{"compound": "Al1 Ni1", "space_group": "Pm-3m, cubic", "system": "bound B–vacancy pair, with the vacancy on the Ni site,, 8 Al and 6 Ni around B, counting Ni vacancy formation relative to pure Ni, B chemical potential set by its α-rhombohedral phase", "method": "r2SCAN+rVV10 on rescaled r2SCAN geometries", "remark": "not checked against measurements", "energy of solution ΔE_sol (ZPE not included) [eV]": 2.70}
{"compound": "single interstitial Mo atom in a-W50Si20N30", "system": "seeded in the largest open-volume sites and relaxed, site-averaged", "method": "RPBE on r2SCAN geometries", "remark": "not checked against measurements; a learned potential made the glass; the glass settled further at some sites", "solution energy with respect to elemental bulk Mo [eV]": 0.45}